bixbyite indium sesquioxide in #206, Hᵢ–Oᵢ complex, M_tot = 0 μ_B at q = +1, M_tot = 1 μ_B at q = 0, metastable state at q = +1 by DFT-r2SCAN (remark: one charge is never the lowest (negative U); one vibration describes it poorly; such values missed their lab check) -> ħω_eff, charge state q = +1, along the +1/0 configuration coordinate 37 meV, ħω_eff, charge state q = 0, along the +1/0 configuration coordinate 28 meV
wurtzite zinc(II) oxide in #186, point defect S_O, total magnetic moment 0 μB for q = +2 and 1 μB for q = +1 by HISS (remark: one charge is never the lowest (negative U); one vibration describes it poorly; such values missed their lab check) -> ħω_eff, charge state q = +2, along the +2/+1 configuration coordinate 57 meV, ħω_eff, charge state q = +1, along the +2/+1 configuration coordinate 33 meV
zinc-blende GaAs in F-43m, Sn on As's site, net spin 1 μB at charge 0 and 0 μB at charge -1 by DD-r2SCAN (remark: such values missed their lab check) -> ħω_eff, charge state q = 0, along the 0/-1 configuration coordinate 15 meV, reorganization energy in charge state -1, from the optimized geometry of charge state 0 0.13 eV, Huang-Rhys parameter for charge state -1, from the relaxed geometry of charge state 0 6.5, ħω_eff, charge state q = -1, along the 0/-1 configuration coordinate 20 meV, luminescence band width at 0 K for capture of an electron by the defect with charge 0 0.14 eV
wurtzite aluminum nitride, point defect Mg_Al, total magnetic moment 1 μB for q = 0 and 0 μB for q = -1 by DFT-HSE06 (remark: such values missed their lab check) -> ħω_eff, charge state q = 0, along the 0/-1 configuration coordinate 53 meV, reorganization energy in charge state -1, from the optimized geometry of charge state 0 0.80 eV, Huang-Rhys parameter for charge state -1, from the relaxed geometry of charge state 0 11, ħω_eff, charge state q = -1, along the 0/-1 configuration coordinate 65 meV, luminescence band width at 0 K for capture of an electron by the defect with charge 0 0.60 eV
argutite (germanium oxide), point defect Cu_Ge, total magnetic moment 4 μB for q = +1 and 3 μB for q = 0 by DFT-HSE06 (remark: such values missed their lab check) -> ħω_eff, charge state q = +1, along the +1/0 configuration coordinate 36 meV, reorganization energy in charge state 0, from the optimized geometry of charge state +1 1.11 eV, Huang-Rhys parameter for charge state 0, from the relaxed geometry of charge state +1 23, ħω_eff, charge state q = 0, along the +1/0 configuration coordinate 41 meV, luminescence band width at 0 K for capture of an electron by the defect with charge +1 0.56 eV
alpha-quartz silicon dioxide in #154, Al_Si–Hᵢ complex, total magnetic moment 1 μB for q = +1 and 0 μB for q = 0 by DFT-r2SCAN (remark: one charge would lose its carrier to a band; depends on the cell's size; such values missed their lab check) -> ħω_eff, charge state q = +1, along the +1/0 configuration coordinate 23 meV, reorganization energy in charge state 0, from the optimized geometry of charge state +1 0.50 eV, Huang-Rhys parameter for charge state 0, from the relaxed geometry of charge state +1 7.7, ħω_eff, charge state q = 0, along the +1/0 configuration coordinate 33 meV, luminescence band width at 0 K for capture of an electron by the defect with charge +1 0.52 eV
InGaZnO₄ (IGZO) in #10, Al_Ga–Oᵢ complex, cation-ordered structure, total magnetic moment 1 μB for q = +1 and 0 μB for q = 0 by DFT-r2SCAN (remark: one charge would lose its carrier to a band; such values missed their lab check) -> ħω_eff, charge state q = +1, along the +1/0 configuration coordinate 22 meV, reorganization energy in charge state 0, from the optimized geometry of charge state +1 1.11 eV, Huang-Rhys parameter for charge state 0, from the relaxed geometry of charge state +1 29, ħω_eff, charge state q = 0, along the +1/0 configuration coordinate 33 meV, luminescence band width at 0 K for capture of an electron by the defect with charge +1 0.58 eV
HfZrO₄ (HZO) in #7, point defect N_O, O site, 1 Hf + 2 Zr neighbours at a mean 2.11 Å, net moment 0 μB at charge +3 and 1 μB at charge +2, metastable form at charge +2 by DFT-r2SCAN (remark: it has rearranged away from the named sites; one vibration describes it poorly; such values missed their lab check) -> ħω_eff, charge state q = +3, along the +3/+2 configuration coordinate 65 meV, Huang-Rhys parameter for charge state +2, from the relaxed geometry of charge state +3 98, ħω_eff, charge state q = +2, along the +3/+2 configuration coordinate 33 meV